First-principles data

With r2SCAN meta-GGA, we obtain for CsLiAgF6 [P-31c] an average volume per atom of 17.6 A^3/atom.
With MS1, we obtain for RuRhNi3Al5 [P4mm] an average volume per atom of 12.4 A^3/atom.
With DFT-LDA, we obtain for CoNiInSb [Pmma] (-3% biaxial strain in the (100) plane) an average volume per atom of 15.8 A^3/atom.
With PET-OMat-S (machine-learned potential), we obtain for cubic cobalt monogermanide (-3.6% biaxial strain in the (001) plane) an average volume per atom of 12.1 A^3/atom.